SrCr2O4 (Pmmn, orthorhombic) / r2SCAN+U / maximum integrated spin magnetization within an atomic sphere 2.41 μB / mean spin splitting ⟨ΔE_s⟩ of the filled bands (topmost 1 eV) 0.010 eV / average spin splitting within 1 eV above the conduction band minimum 0.012 eV
BaMgAgGe2 (I-4m2) / DFT (r2SCAN) / E_f -0.5 eV per atom
K3NaRe2O9 (P63/mmc, hexagonal) / DFT (r2SCAN) / band gap pressure coefficient 0.5 meV/GPa / calculated band gap volume deformation potential -0.02 eV / calculated derivative of the smallest direct gap with respect to ln V -0.02 eV / bulk modulus 46.3 GPa
ordered RbCd0.5Zn0.5P (P-6m2, hexagonal) / r2SCAN+rVV10 / d_NN(Cd–P) 2.46 Å / d_NN(Zn–P) 2.46 Å / d_NN(Rb–Zn) 3.60 Å